Calculations on V(P) (q = 0) (4-fold site) in InCa3Na3P4 (P63mc) (44-atom supercell, referenced to the pure elements) with r2SCAN meta-GGA yield a defect formation energy of 3.46 eV.

With DFT (PBEsol), we obtain for Sn(Bi) (q = 0) in BiSnLa6 (P4/mmm) (32-atom supercell, referenced to the pure elements) a defect formation energy of 0.15 eV.

With MACE-MPA-0 (machine-learned potential), we obtain for a neutral Se vacancy (next to 2 Cr and 1 Hf) in Cr3GaHfSe8 (R3m) (26-atom cell, from the pure elements) a defect formation energy of 2.30 eV.

With DFT (PBEsol), we obtain for a neutral Br vacancy (site 2 of 2) in AgMnBr3 (C2/m) (30-atom cell, from the pure elements) a defect formation energy of 2.93 eV.